Computed values

crystal; system; method; remark; ε(+1/-1) − E_VBM (orthorhombic HfO2) [eV]
an O vacancy with added H near the interface of orthorhombic HfO2(100) on amorphous SiO2; 0.3 Å into the orthorhombic HfO2 from interface 1; HSE06 hybrid DFT; "one site in one model; includes a wider rearrangement of the stack; this method missed its lab check"; 4.22